| formula | symmetry | system | functional | remark | surface energy σ [J m⁻²] |
|---|---|---|---|---|---|
| NbCuAl | I4mm | (110) surface, 4.1 Å film | r2SCAN meta-GGA | - | 1.87 |
| PtNi3Cu2Al4(11-20) surface | P3m1 | 6.0 Å thick | DFT-LDA | doubtful: it includes the strain energy of another functional's geometry | 1.97 |
| Hf2NbMoC4(11-20) surface | R3m | 8.0 Å thick | HSE06 hybrid DFT | doubtful: it includes the strain energy of another functional's geometry | 3.22 |
| Sc2Ge2Se5(010) surface | Cm | 5.5 Å thick | DFT (PBEsol) | - | 0.25 |
| Ru2Ir2CuAl3(11-20) surface | R-3m | 4.2 Å thick | PET-OMAD-S (machine-learned potential) | - | 2.26 |
| Rb2TiBr4I2 | C2/m | (010) surface, 11.2 Å film | HSE06 hybrid DFT | - | 0.06 |
| HfZrCSb | P-3m1 | (11-20) surface, 8.5 Å film | HSE06 hybrid DFT | doubtful: it includes the strain energy of another functional's geometry | 1.77 |
| Cd4SnS5(110) surface | I4/mmm | 10.9 Å thick | rev-vdW-DF2 | doubtful: it includes the strain energy of another functional's geometry | 0.42 |
| Y4SiAs2Se(100) surface | I-4m2 | 8.6 Å thick | MACE-MPA-0 (machine-learned potential) | - | 0.74 |
| Sc2AsSb | P4/mmm | (110) surface, 14.0 Å film | r2SCAN meta-GGA | - | 0.57 |
| Ni3Te2Se4(110) surface | C2/m | 10.8 Å thick | HSE06 hybrid DFT | doubtful: it includes the strain energy of another functional's geometry | 0.69 |
| Cd2SeTe(010) surface | Pmc2_1 | 7.7 Å thick | vdW-DF3-opt1 | doubtful: it includes the strain energy of another functional's geometry | 0.32 |